Relaxed structures from a DFT study of Zn on Sb's site in BiSbTe3 (P2/m)

They can include metastable forms and reference structures, such as a clean host or a free molecule. Learned potentials proposed many of the starting structures, and made any amorphous part.

A periodic cell (Bi10Sb9Te30Zn, charge -1), relaxed in r2SCAN+rVV10:
50
Lattice="-7.5259 8.6777 0.0044 5.0161 4.3389 10.3884 2.5098 8.6777 -10.3928" pbc="T T T"
Sb 1.25 10.891 -8.34
Bi -2.509 13.036 -8.285
Te 0.098 8.667 -6.671
Te 0.094 12.998 -6.677
Te 3.72 10.863 -6.583
Te -3.766 15.188 -6.573
Te -1.334 10.842 -3.753
Te -1.212 6.518 -3.718
Te 2.453 8.625 -3.679
Te -1.206 15.193 -3.712
Te -5.094 13.037 -3.631
Te 2.431 13.053 -3.635
Zn 1.192 10.817 -3.112
Bi -2.499 13.01 -1.963
Bi 5.017 12.981 -1.953
Bi -2.503 17.368 -1.968
Sb 1.232 6.518 -1.95
Bi -2.464 8.67 -1.944
Sb -6.29 10.827 -1.945
Sb 1.207 15.138 -1.936
Te 0.007 4.348 0.033
Te 3.74 6.516 0.026
Te -7.5 8.675 0.021
Te 0.019 8.703 0.045
Te -3.755 10.853 0.046
Te 0.032 12.977 0.044
Te 3.766 15.18 0.034
Te 0.006 17.341 0.031
Te -3.763 6.505 0.053
Te 3.782 10.856 0.07
Sb -1.18 6.609 1.923
Sb -1.195 15.112 1.924
Sb -1.225 10.848 2.002
Sb 6.219 10.838 1.973
Bi 2.506 4.362 2.072
Bi -5.036 8.672 2.101
Bi 2.547 8.713 2.126
Bi 2.495 13.032 2.071
Te -2.394 8.674 3.71
Te 5.127 8.688 3.725
Te -2.404 12.998 3.71
Te 1.228 6.527 3.784
Te 1.206 10.86 3.82
Te 1.148 15.18 3.767
Te 3.807 6.488 6.672
Te -3.716 10.844 6.672
Te -0.091 8.661 6.751
Te -0.087 13.021 6.769
Bi 2.512 8.657 8.393
Sb -1.275 10.839 8.45

A periodic cell (Bi10Sb9Te30Zn, charge +1), relaxed in r2SCAN+rVV10 with forces of up to 0.11 eV/Å left:
50
Lattice="-7.5259 8.6777 0.0044 5.0161 4.3389 10.3884 2.5098 8.6777 -10.3928" pbc="T T T"
Sb 1.263 10.768 -8.354
Bi -2.521 13.03 -8.323
Te 0.162 8.646 -6.671
Te 0.109 12.95 -6.661
Te -3.712 15.209 -6.546
Te 2.627 12.898 -3.867
Te -1.194 6.487 -3.789
Te -1.355 10.866 -3.701
Te -5.143 12.983 -3.705
Te -1.232 15.204 -3.735
Te 2.364 10.134 -3.357
Bi -2.547 8.629 -2.053
Sb 1.126 6.327 -1.954
Sb -6.261 10.746 -2.046
Bi -2.591 13.035 -2.033
Bi 5.107 13.011 -2.024
Sb 1.179 15.063 -1.994
Bi -2.5 17.498 -2.019
Zn 0.429 10.716 -1.695
Te 0.064 4.388 -0.139
Te 0.119 12.869 -0.131
Te 0.033 17.25 -0.108
Te -3.723 6.435 -0.002
Te 3.772 6.558 0.011
Te -7.473 8.636 -0.001
Te 0.012 8.673 -0.004
Te -3.727 10.824 -0.011
Te 3.786 15.175 -0.047
Te 3.907 10.869 0.137
Bi 2.559 4.354 1.98
Bi -5.006 8.608 2.003
Bi 2.51 8.701 2.021
Sb -1.238 10.786 1.99
Sb 6.273 10.844 1.967
Bi 2.479 13.011 2.028
Sb -1.287 15.194 2.021
Sb -1.255 6.474 2.053
Te 1.28 2.117 3.651
Te -2.369 8.645 3.691
Te 5.12 8.636 3.688
Te -2.422 12.979 3.678
Te 1.188 15.176 3.742
Te 1.247 6.482 3.754
Te 1.244 10.866 3.77
Te 3.828 6.469 6.596
Te -0.093 8.656 6.647
Te -3.616 10.855 6.628
Te -0.073 12.973 6.654
Bi 2.44 8.602 8.298
Sb -1.211 10.781 8.366

A periodic cell (Bi10Sb9Te30Zn, charge -1), relaxed in r2SCAN+rVV10:
50
Lattice="-7.5259 8.6777 0.0044 5.0161 4.3389 10.3884 2.5098 8.6777 -10.3928" pbc="T T T"
Sb 1.279 10.883 -8.407
Bi -2.509 13.052 -8.319
Te 0.111 8.703 -6.685
Te 0.153 13.072 -6.75
Te 3.722 10.86 -6.608
Te -3.749 15.195 -6.591
Te -1.203 6.529 -3.754
Te -1.315 10.847 -3.766
Te 2.442 8.639 -3.687
Te -5.093 13.03 -3.67
Te -1.197 15.19 -3.724
Te 2.356 12.899 -3.529
Zn 1.09 10.67 -2.719
Sb 1.249 6.524 -1.998
Bi -2.484 8.669 -1.994
Sb -6.297 10.811 -1.989
Bi -2.51 12.995 -1.995
Bi 5.002 12.974 -1.979
Sb 1.217 15.102 -1.958
Bi -2.508 17.352 -1.993
Te 0.092 8.837 -0.115
Te 0.015 4.345 -0.009
Te -3.751 6.51 0.008
Te 3.747 6.518 0.012
Te -7.497 8.672 -0.002
Te -3.759 10.852 0.007
Te 0.016 13.019 0.041
Te 3.78 15.189 0.007
Te 0.01 17.356 0.023
Te 3.81 10.859 0.072
Sb -1.176 6.593 1.885
Sb -1.201 15.135 1.918
Bi 2.51 4.353 2.046
Sb -1.214 10.847 1.957
Sb 6.223 10.847 1.959
Bi -5.03 8.673 2.071
Bi 2.531 8.704 2.092
Bi 2.512 13.044 2.051
Te -2.375 8.668 3.664
Te 5.108 8.706 3.705
Te -2.401 12.996 3.676
Te 1.209 6.506 3.766
Te 1.203 10.868 3.783
Te 1.177 15.205 3.75
Te 3.789 6.477 6.633
Te -3.722 10.834 6.649
Te -0.088 8.646 6.716
Te -0.097 13.011 6.721
Bi 2.519 8.659 8.356
Sb -1.274 10.81 8.402

A periodic cell (Bi10Sb9Te30Zn, charge -1), relaxed in r2SCAN+rVV10:
50
Lattice="-7.5259 8.6777 0.0044 5.0161 4.3389 10.3884 2.5098 8.6777 -10.3928" pbc="T T T"
Sb 1.26 10.893 -8.368
Bi -2.507 13.053 -8.3
Te 0.092 8.681 -6.692
Te 0.105 13.019 -6.71
Te 3.719 10.865 -6.604
Te -3.773 15.198 -6.594
Te -1.211 6.525 -3.73
Te 2.428 8.661 -3.653
Te -1.318 10.852 -3.75
Te -1.2 15.189 -3.72
Te -5.098 13.037 -3.647
Te 2.428 13.044 -3.631
Zn 1.169 10.838 -2.979
Sb 1.231 6.516 -1.961
Bi -2.469 8.667 -1.962
Sb -6.299 10.805 -1.967
Bi -2.514 13.004 -1.979
Bi 5.011 12.976 -1.969
Bi -2.503 17.355 -1.98
Sb 1.202 15.122 -1.944
Te 0.001 4.333 0.014
Te -3.762 6.505 0.028
Te 3.737 6.518 0.015
Te -7.501 8.678 0.003
Te 0.021 8.709 0.019
Te -3.759 10.855 0.024
Te 0.042 12.96 0.012
Te 3.772 15.181 0.017
Te 0.006 17.347 0.026
Te 3.767 10.859 0.052
Sb -1.183 6.596 1.903
Sb -1.19 15.105 1.896
Sb -1.225 10.836 1.984
Sb 6.201 10.842 1.952
Bi 2.506 4.359 2.055
Bi -5.043 8.671 2.08
Bi 2.53 8.703 2.108
Bi 2.501 13.036 2.054
Te -2.396 8.669 3.677
Te 5.12 8.683 3.681
Te -2.407 12.998 3.684
Te 1.152 15.191 3.733
Te 1.214 6.516 3.766
Te 1.203 10.865 3.793
Te 3.795 6.481 6.65
Te -0.091 8.653 6.733
Te -3.725 10.833 6.66
Te -0.083 13.012 6.747
Bi 2.509 8.65 8.365
Sb -1.277 10.82 8.418

A periodic cell (Bi20Sb19Te60Zn, charge -1), relaxed in r2SCAN+rVV10:
100
Lattice="10.0357 4.3389 -10.3972 -2.5098 13.0166 10.3928 12.5419 4.3389 10.384" pbc="T T T"
Te 7.597 4.349 -6.695
Te 11.219 6.512 -6.633
Te 6.234 6.512 -3.798
Te 13.862 6.5 -3.758
Te 9.999 4.295 -3.685
Te 9.991 8.72 -3.699
Zn 8.743 6.506 -3.108
Bi 5.055 4.345 -2.012
Sb 16.297 6.51 -2.001
Bi 12.536 8.649 -2.007
Sb 8.748 10.814 -1.964
Te 0.001 0 -0.003
Te 3.761 2.169 -0.001
Te 7.551 4.378 0.004
Te 3.765 6.511 0.008
Te 11.27 6.508 0.023
Te 7.549 8.634 -0.001
Te 15.051 8.677 -0.012
Te 11.276 10.839 -0.02
Te 18.811 10.844 -0.009
Te 7.518 13.016 -0.007
Sb 13.735 6.514 1.914
Sb 6.323 10.773 1.912
Bi 2.501 4.341 2.037
Bi 10.027 4.345 2.03
Sb 6.292 6.512 1.985
Bi 2.5 8.683 2.028
Bi 10.02 8.675 2.023
Sb 21.331 10.834 1.973
Sb 13.797 10.851 1.982
Bi 10.022 13.004 2.019
Bi 17.54 13.014 2.013
Sb 6.276 15.16 2.02
Sb 13.79 15.212 2.008
Bi 10.047 17.347 2.043
Bi 17.53 8.652 2.051
Te 5.096 4.348 3.677
Te 1.186 6.526 3.749
Te 5.097 8.681 3.684
Te 12.604 8.679 3.675
Te 8.707 10.842 3.743
Te 16.198 10.857 3.737
Te 5.094 13.018 3.694
Te 12.609 13.02 3.694
Te 20.136 13.016 3.683
Te 8.724 15.163 3.744
Te 12.614 17.35 3.688
Te 8.709 6.519 3.765
Te 16.237 6.516 3.77
Te 16.227 15.191 3.757
Te 3.821 6.484 6.643
Te 11.357 6.505 6.63
Te 3.831 10.844 6.627
Te 11.357 10.846 6.631
Te 3.838 15.193 6.638
Te 11.348 15.195 6.649
Te 18.877 15.176 6.629
Te 7.454 4.332 6.7
Te -0.085 8.66 6.708
Te 7.45 8.672 6.695
Te 14.995 8.677 6.712
Te 7.45 13.027 6.714
Te 14.99 13.018 6.715
Te 14.977 17.35 6.687
Bi 10.049 4.339 8.369
Sb 6.242 6.511 8.404
Sb 13.784 6.502 8.399
Bi 2.509 8.667 8.355
Bi 10.04 8.678 8.367
Sb -1.271 10.834 8.401
Sb 13.787 10.846 8.394
Sb 6.257 10.852 8.394
Bi 2.52 13.021 8.359
Bi 10.041 13.029 8.358
Bi 17.59 13.023 8.385
Sb 6.239 15.217 8.419
Sb 13.777 15.187 8.396
Bi 10.04 17.383 8.4
Bi 17.565 17.356 8.351
Te 5.01 8.674 10.377
Te 12.543 8.678 10.389
Te 1.254 10.846 10.383
Te 8.774 10.849 10.392
Te 5.016 13.016 10.392
Te 12.539 13.022 10.392
Te 8.781 15.188 10.402
Te 16.305 15.198 10.381
Te 12.548 17.357 10.393
Te 16.299 19.523 10.388
Sb 3.818 15.27 12.288
Sb 11.294 10.849 12.378
Bi 7.51 13.022 12.426
Sb 11.3 15.196 12.382
Bi 15.05 17.379 12.468
Te 10.102 13.023 14.084
Te 6.19 15.197 14.138
Te 10.107 17.373 14.078
Te 13.726 15.193 14.158
Te 8.846 15.183 17.017
Te 12.47 17.349 17.083

A periodic cell (Bi10Sb9Te30Zn, charge -1), relaxed in r2SCAN+rVV10:
50
Lattice="-7.5259 8.6777 0.0044 5.0161 4.3389 10.3884 2.5098 8.6777 -10.3928" pbc="T T T"
Sb 1.282 10.858 -8.436
Bi -2.552 13.051 -8.346
Te 0.15 13.089 -6.77
Te 0.087 8.711 -6.693
Te 3.709 10.854 -6.619
Te -3.765 15.19 -6.594
Te -1.226 6.522 -3.769
Te -1.292 10.843 -3.767
Te 2.428 8.628 -3.703
Te -5.109 13.022 -3.687
Te -1.216 15.179 -3.731
Te 2.269 12.77 -3.43
Zn 1.033 10.52 -2.455
Sb 1.242 6.508 -2.029
Bi -2.508 8.666 -2.031
Sb -6.322 10.796 -1.996
Bi -2.524 12.969 -2.017
Bi 4.969 12.954 -1.985
Sb 1.195 15.073 -1.956
Bi -2.542 17.327 -2.011
Te 0.128 8.939 -0.212
Te -0.006 4.333 -0.019
Te -3.765 6.509 -0.004
Te 3.728 6.509 0.011
Te -3.782 10.842 -0.002
Te 3.764 15.18 0
Te -0.017 17.356 0.027
Te 3.809 10.849 0.084
Te -0.021 13.048 0.062
Sb -1.213 6.541 1.932
Sb -1.232 10.844 1.948
Sb -1.226 15.134 1.929
Bi 2.492 4.341 2.034
Sb 6.205 10.835 1.97
Bi -5.05 8.663 2.063
Bi 2.505 8.685 2.073
Bi 2.493 13.037 2.051
Te -2.394 8.66 3.664
Te 5.068 8.712 3.709
Te -2.425 12.99 3.674
Te 1.175 15.206 3.749
Te 1.193 6.486 3.775
Te 1.181 10.855 3.769
Te 3.761 6.465 6.629
Te -3.747 10.815 6.641
Te -0.104 8.634 6.711
Te -0.12 13.001 6.704
Bi 2.501 8.652 8.351
Sb -1.293 10.787 8.388
Te -2.501 13.005 10.387

A periodic cell (Bi20Sb19Te60Zn, charge -1), relaxed in r2SCAN+rVV10:
100
Lattice="10.0357 4.3389 -10.3972 -2.5098 13.0166 10.3928 12.5419 4.3389 10.384" pbc="T T T"
Te 7.612 4.351 -6.699
Te 11.229 6.506 -6.654
Te 6.28 6.518 -3.757
Te 9.996 4.322 -3.686
Te 13.859 6.52 -3.749
Te 9.85 8.473 -3.462
Zn 8.592 6.236 -2.445
Bi 5.043 4.354 -2.041
Sb 16.288 6.513 -1.987
Bi 12.513 8.641 -2.001
Sb 8.757 10.768 -1.956
Te 7.672 4.593 -0.203
Te 3.771 2.175 -0.007
Te 3.766 6.512 0.002
Te 7.525 8.697 0.041
Te 15.064 8.692 0.008
Te 11.286 10.855 -0.002
Te 7.534 13.026 0.008
Te 11.326 6.512 0.052
Sb 6.308 6.521 1.945
Sb 13.769 6.513 1.941
Sb 6.309 10.801 1.94
Sb 13.835 15.198 1.945
Bi 2.502 4.341 2.023
Bi 10.032 4.351 2.001
Bi 2.505 8.681 2.033
Bi 10.029 8.681 2.027
Bi 17.551 8.661 2.05
Sb 21.337 10.844 1.975
Sb 13.817 10.853 1.994
Bi 10.027 13.024 2.029
Bi 17.561 13.017 2.014
Sb 6.279 15.164 2.015
Bi 10.014 17.364 2.001
Te 12.638 17.407 3.622
Te 5.107 4.337 3.654
Te 8.715 6.502 3.74
Te 5.098 8.651 3.665
Te 12.622 8.668 3.678
Te 8.714 10.852 3.743
Te 16.232 10.851 3.738
Te 5.099 13.03 3.704
Te 12.626 13.039 3.67
Te 20.15 13.012 3.665
Te 8.73 15.188 3.741
Te 16.247 15.186 3.731
Te 1.189 6.493 3.751
Te 16.268 6.518 3.773
Te 3.803 6.482 6.646
Te 11.363 6.521 6.636
Te 3.833 10.852 6.634
Te 11.365 10.87 6.632
Te 3.838 15.208 6.634
Te 11.367 15.225 6.649
Te 18.891 15.181 6.641
Te 7.458 4.35 6.708
Te -0.084 8.642 6.728
Te 7.457 8.693 6.705
Te 14.988 8.693 6.699
Te 7.465 13.033 6.696
Te 14.998 13.051 6.709
Te 14.989 17.376 6.714
Bi 10.051 13.031 8.348
Bi 10.05 4.344 8.363
Sb 6.239 6.502 8.393
Sb 13.792 6.51 8.388
Bi 2.509 8.666 8.352
Bi 10.046 8.682 8.361
Sb -1.258 10.831 8.4
Sb 6.26 10.854 8.389
Sb 13.791 10.856 8.381
Bi 2.526 13.023 8.358
Bi 17.58 13.006 8.368
Sb 6.272 15.227 8.362
Sb 13.791 15.2 8.411
Bi 17.58 17.345 8.366
Bi 10.038 17.37 8.387
Te 8.786 6.516 10.378
Te 5.019 8.682 10.387
Te 12.551 8.687 10.374
Te 1.263 10.853 10.382
Te 8.788 10.856 10.381
Te -2.503 13.016 10.386
Te 5.032 13.029 10.378
Te 12.546 13.023 10.384
Te 8.793 15.189 10.39
Te 16.307 15.193 10.397
Te 12.558 17.366 10.396
Te 16.313 19.532 10.389
Sb 11.312 10.85 12.369
Bi 7.519 13.022 12.41
Sb 3.791 15.204 12.35
Sb 11.315 15.196 12.371
Bi 15.062 17.38 12.458
Te 10.109 13.008 14.064
Te 6.211 15.197 14.12
Te 13.738 15.182 14.143
Te 10.1 17.351 14.058
Te 8.848 15.187 17.035
Te 12.483 17.369 17.089

A periodic cell (Bi20Sb19Te60Zn, charge -1), relaxed in r2SCAN+rVV10:
100
Lattice="10.0357 4.3389 -10.3972 -2.5098 13.0166 10.3928 12.5419 4.3389 10.384" pbc="T T T"
Te 7.59 4.329 -6.689
Te 11.214 6.489 -6.638
Te 6.242 6.523 -3.766
Te 9.997 4.31 -3.665
Te 13.869 6.502 -3.747
Te 9.989 8.71 -3.669
Zn 8.742 6.506 -3.031
Bi 5.046 4.345 -2.006
Sb 16.301 6.51 -1.99
Bi 12.544 8.643 -2.01
Sb 8.749 10.819 -1.958
Te 3.757 2.162 0.007
Te 7.55 4.379 0.002
Te 3.758 6.506 0.017
Te 11.273 6.497 0.016
Te 7.548 8.632 0.003
Te 15.051 8.672 -0.004
Te 11.273 10.834 -0.014
Te 18.805 10.838 0
Te 7.521 13.008 0.001
Te 15.045 13.009 -0.014
Te 11.285 15.181 -0.006
Sb 13.723 6.492 1.896
Sb 6.318 10.743 1.891
Bi 2.495 4.329 2.04
Bi 10.022 4.337 2.026
Sb 6.282 6.495 1.984
Bi 2.497 8.677 2.025
Bi 10.018 8.662 2.025
Sb 13.791 10.838 1.989
Sb 21.326 10.816 1.982
Bi 10.018 12.996 2.024
Bi 17.533 13.005 2.019
Sb 6.263 15.141 2.041
Sb 13.79 15.201 2.005
Bi 10.037 17.337 2.045
Bi 17.526 8.635 2.057
Te 5.086 4.326 3.672
Te 1.187 6.51 3.739
Te 5.084 8.651 3.67
Te 12.6 8.651 3.666
Te 8.695 10.822 3.727
Te 16.197 10.831 3.729
Te 5.095 13.006 3.703
Te 12.594 12.996 3.684
Te 20.12 12.994 3.675
Te 8.707 15.151 3.748
Te 16.224 15.174 3.749
Te 12.603 17.336 3.669
Te 8.703 6.496 3.755
Te 16.233 6.499 3.771
Te 3.834 10.851 6.647
Te 18.878 15.188 6.646
Te 7.461 4.342 6.715
Te 3.822 6.492 6.657
Te 11.355 6.511 6.652
Te -0.077 8.665 6.728
Te 7.454 8.688 6.717
Te 14.999 8.683 6.727
Te 11.356 10.846 6.654
Te 7.454 13.039 6.723
Te 14.995 13.021 6.727
Te 3.84 15.205 6.661
Te 11.352 15.198 6.665
Te 14.983 17.356 6.709
Bi 10.041 4.332 8.384
Sb 6.239 6.513 8.412
Sb 13.773 6.491 8.416
Bi 2.511 8.665 8.373
Bi 10.033 8.666 8.381
Sb -1.272 10.839 8.408
Sb 13.78 10.833 8.405
Sb 6.256 10.855 8.404
Bi 2.519 13.018 8.369
Bi 10.04 13.018 8.366
Bi 17.58 13.024 8.399
Sb 6.242 15.227 8.426
Sb 13.778 15.172 8.403
Bi 10.051 17.375 8.411
Bi 17.565 17.353 8.362
Te 12.536 8.669 10.393
Te 8.772 10.841 10.4
Te -2.51 13.012 10.39
Te 5.013 13.012 10.399
Te 12.536 13.013 10.394
Te 8.783 15.18 10.409
Te 16.302 15.194 10.39
Te 12.553 17.352 10.399
Te 16.298 19.519 10.397
Sb 3.811 15.254 12.285
Sb 11.293 10.836 12.386
Bi 7.509 13.016 12.429
Sb 11.297 15.188 12.381
Bi 15.048 17.37 12.484
Te 10.094 13.003 14.079
Te 6.186 15.184 14.125
Te 10.091 17.351 14.065
Te 13.723 15.17 14.155
Te 8.844 15.193 17.037
Te 12.478 17.359 17.099

A periodic cell (Bi10Sb9Te30Zn, charge -1), relaxed in r2SCAN+rVV10 with forces of up to 0.12 eV/Å left:
50
Lattice="-7.5259 8.6777 0.0044 5.0161 4.3389 10.3884 2.5098 8.6777 -10.3928" pbc="T T T"
Sb 1.258 10.908 -8.386
Bi -2.501 13.034 -8.379
Te 0.086 8.674 -6.721
Te 0.075 12.989 -6.716
Te -3.843 15.201 -6.679
Te 3.721 10.87 -6.629
Te -1.192 6.54 -3.759
Te -1.195 15.182 -3.782
Te 2.447 8.682 -3.679
Te -5.06 13.04 -3.683
Te 2.442 13.034 -3.67
Te -1.022 10.85 -3.583
Zn 1.491 10.849 -2.447
Bi 5.046 13.019 -2.056
Sb 1.278 6.54 -1.998
Bi -2.428 8.702 -1.99
Sb -6.256 10.854 -1.995
Bi -2.434 13.007 -2.024
Sb 1.259 15.161 -2.018
Bi -2.493 17.36 -2.033
Te 3.576 10.858 -0.161
Te 0.007 4.356 0.004
Te -3.759 6.512 0.01
Te 3.768 6.526 -0.003
Te 0.011 8.686 0.026
Te -3.754 10.866 -0.001
Te 0.02 13.003 0.027
Te 3.775 15.194 -0.018
Te 0.01 17.364 -0.023
Sb -1.185 6.6 1.911
Sb 6.254 10.86 1.946
Sb -1.172 15.138 1.917
Bi 2.507 4.375 2.03
Bi -5.022 8.71 2.021
Bi 2.563 8.719 2.046
Sb -1.207 10.864 1.969
Bi 2.505 13.031 2.011
Te 1.227 6.537 3.743
Te -2.413 8.675 3.674
Te 5.129 8.708 3.67
Te -2.4 13.015 3.668
Te 1.215 15.183 3.733
Te 1.214 10.866 3.766
Te 3.825 6.528 6.603
Te -3.703 10.851 6.618
Te -0.08 8.676 6.701
Te -0.057 13.055 6.717
Bi 2.541 8.687 8.342
Sb -1.261 10.869 8.415
Te -2.49 13.019 10.36

A periodic cell (Bi10Sb9Te30Zn, charge -1), relaxed in HSE06:
50
Lattice="-7.5259 8.6777 0.0044 5.0161 4.3389 10.3884 2.5098 8.6777 -10.3928" pbc="T T T"
Sb 1.244 10.893 -8.339
Bi -2.504 13.048 -8.288
Te 0.101 8.661 -6.701
Te 0.091 12.982 -6.706
Te 3.709 10.861 -6.62
Te -3.768 15.192 -6.605
Te -1.203 6.517 -3.681
Te 2.466 8.607 -3.67
Te -1.352 10.838 -3.728
Te -1.2 15.191 -3.667
Te -5.102 13.037 -3.604
Te 2.446 13.073 -3.621
Zn 1.193 10.823 -3.094
Sb 1.24 6.511 -1.953
Bi -2.511 13.004 -1.954
Bi -2.498 17.362 -1.959
Bi -2.469 8.663 -1.937
Sb -6.293 10.82 -1.942
Bi 5.022 12.986 -1.94
Sb 1.212 15.14 -1.936
Te 0.004 4.349 0.035
Te 3.74 6.513 0.026
Te -7.497 8.669 0.015
Te -3.752 10.853 0.044
Te 3.77 15.178 0.035
Te 0.008 17.342 0.035
Te -3.761 6.501 0.054
Te -0.006 8.675 0.064
Te 3.808 10.858 0.081
Te 0.018 13.006 0.063
Sb -1.179 6.622 1.915
Sb -1.191 15.114 1.922
Sb 6.209 10.838 1.968
Sb -1.233 10.852 2.007
Bi 2.506 4.361 2.058
Bi -5.042 8.669 2.091
Bi 2.55 8.713 2.116
Bi 2.501 13.036 2.062
Te 1.226 6.535 3.74
Te -2.386 8.68 3.676
Te 5.12 8.699 3.69
Te -2.401 12.999 3.676
Te 1.151 15.18 3.729
Te 1.202 10.863 3.778
Te 3.81 6.492 6.707
Te -3.709 10.84 6.715
Te -0.092 8.661 6.781
Te -0.094 13.021 6.8
Bi 2.51 8.655 8.402
Sb -1.271 10.835 8.452

A periodic cell (Bi10Sb9Te30Zn, net moment 1 μB), relaxed in HSE06:
50
Lattice="-7.5259 8.6777 0.0044 5.0161 4.3389 10.3884 2.5098 8.6777 -10.3928" pbc="T T T"
Sb 1.243 10.885 -8.325
Bi -2.51 13.044 -8.279
Te 0.098 8.66 -6.681
Te 0.081 12.971 -6.689
Te 3.71 10.856 -6.609
Te -3.756 15.182 -6.587
Te -1.369 10.84 -3.771
Te -1.2 6.509 -3.709
Te 2.469 8.603 -3.684
Te -1.201 15.199 -3.692
Te -5.099 13.029 -3.615
Te 2.461 13.092 -3.649
Zn 1.186 10.839 -3.196
Sb 1.232 6.503 -1.964
Bi -2.454 8.663 -1.964
Sb -6.283 10.812 -1.957
Bi -2.494 13.002 -1.981
Bi 5.021 12.983 -1.951
Sb 1.211 15.137 -1.951
Bi -2.497 17.367 -1.983
Te 0.004 4.339 0.032
Te -3.763 6.504 0.047
Te 3.734 6.51 0.009
Te -7.499 8.672 0.022
Te -3.74 10.847 0.041
Te 0.03 13.01 0.041
Te 3.763 15.178 0.034
Te 0.009 17.347 0.03
Te -0.007 8.664 0.061
Te 3.825 10.867 0.096
Sb -1.185 6.621 1.922
Sb -1.196 15.118 1.922
Sb 6.225 10.841 1.989
Sb -1.231 10.857 2.016
Bi 2.498 4.365 2.06
Bi -5.045 8.665 2.099
Bi 2.54 8.712 2.109
Bi 2.497 13.028 2.07
Te 1.232 6.537 3.737
Te -2.385 8.69 3.681
Te 5.12 8.677 3.69
Te -2.404 13.001 3.678
Te 1.131 15.174 3.727
Te 1.207 10.848 3.788
Te 3.823 6.497 6.702
Te -3.71 10.852 6.692
Te -0.09 8.676 6.767
Te -0.084 13.013 6.777
Bi 2.517 8.655 8.392
Sb -1.271 10.831 8.434

A periodic cell (Bi10Sb9Te30Zn, charge +1), relaxed in HSE06:
50
Lattice="-7.5259 8.6777 0.0044 5.0161 4.3389 10.3884 2.5098 8.6777 -10.3928" pbc="T T T"
Sb 1.268 10.777 -8.355
Bi -2.505 13.032 -8.331
Te 0.161 8.657 -6.739
Te 0.117 12.955 -6.686
Te -3.68 15.192 -6.598
Te 2.655 12.877 -3.861
Te -1.203 6.476 -3.76
Te -1.373 10.86 -3.679
Te -5.151 12.964 -3.685
Te -1.228 15.204 -3.69
Te 2.41 10.164 -3.355
Bi -2.557 8.625 -2.051
Sb 1.108 6.29 -1.955
Sb -6.267 10.735 -2.045
Bi -2.604 13.023 -2.03
Bi 5.102 13.016 -2.013
Sb 1.163 15.073 -1.963
Bi -2.467 17.517 -1.994
Zn 0.442 10.703 -1.677
Te 0.068 4.395 -0.146
Te 0.118 12.879 -0.124
Te 3.794 15.175 -0.052
Te 0.043 17.233 -0.119
Te -3.727 6.433 -0.001
Te 3.773 6.563 0.02
Te -7.469 8.638 0.009
Te -0.002 8.655 0.016
Te -3.723 10.824 -0.011
Te 3.922 10.865 0.138
Bi 2.567 4.362 1.972
Bi -5.018 8.618 2
Bi 2.501 8.689 2.011
Sb -1.244 10.779 1.99
Sb 6.257 10.854 1.955
Bi 2.456 13.019 2.013
Sb -1.3 15.198 2.031
Sb -1.257 6.48 2.065
Te 1.265 2.137 3.629
Te 1.238 6.476 3.722
Te 5.122 8.64 3.665
Te -2.361 8.651 3.673
Te 1.237 10.874 3.739
Te -2.415 12.982 3.659
Te 1.182 15.179 3.713
Te 3.831 6.465 6.627
Te -0.094 8.665 6.666
Te -3.611 10.866 6.664
Te -0.086 12.972 6.673
Bi 2.426 8.598 8.31
Sb -1.204 10.778 8.366

A periodic cell (Bi10Sb9Te30Zn, charge -1), relaxed in DD-RSH-CAM:
50
Lattice="-7.5259 8.6777 0.0044 5.0161 4.3389 10.3884 2.5098 8.6777 -10.3928" pbc="T T T"
Sb 1.247 10.889 -8.337
Bi -2.504 13.042 -8.279
Te 0.109 8.658 -6.673
Te 0.099 12.988 -6.684
Te 3.713 10.861 -6.588
Te -3.767 15.19 -6.577
Te -1.375 10.839 -3.766
Te -1.205 6.52 -3.711
Te 2.467 8.592 -3.7
Te 2.449 13.096 -3.656
Te -1.201 15.192 -3.696
Te -5.107 13.036 -3.628
Zn 1.188 10.828 -3.06
Sb 1.241 6.514 -1.956
Bi -2.513 13.004 -1.967
Bi 5.018 12.989 -1.955
Bi -2.503 17.362 -1.972
Bi -2.475 8.666 -1.948
Sb -6.292 10.824 -1.946
Sb 1.215 15.143 -1.939
Te 0.004 4.348 0.034
Te 3.739 6.512 0.026
Te -7.498 8.67 0.018
Te -3.754 10.852 0.045
Te 3.769 15.179 0.035
Te 0.009 17.341 0.033
Te -3.762 6.502 0.054
Te 0.004 8.684 0.057
Te 3.8 10.858 0.078
Te 0.026 12.994 0.055
Sb -1.18 6.613 1.922
Sb -1.195 15.117 1.927
Sb -1.229 10.849 2.007
Sb 6.218 10.837 1.973
Bi 2.509 4.36 2.072
Bi -5.036 8.671 2.104
Bi 2.551 8.714 2.127
Bi 2.503 13.034 2.074
Te -2.381 8.674 3.702
Te 5.13 8.691 3.717
Te -2.395 12.998 3.7
Te 1.228 6.533 3.772
Te 1.204 10.862 3.811
Te 1.145 15.179 3.758
Te 3.809 6.491 6.675
Te -3.713 10.842 6.684
Te -0.098 8.665 6.756
Te -0.098 13.022 6.776
Bi 2.509 8.656 8.389
Sb -1.272 10.837 8.448
